crystal  space group  functional  modulus of rigidity (G) [GPa]  elastic modulus (E) [GPa]  Poisson ratio (ν)  calculated density [g/cc]  bulk modulus −V(∂P/∂V) [GPa]  A_U
CaScRh4  F-43m  r²SCAN  63.3  168  0.33  8.17  162  0.28
Y4PNS2  #10  r²SCAN  71.8  175  0.22  4.83  105  0.39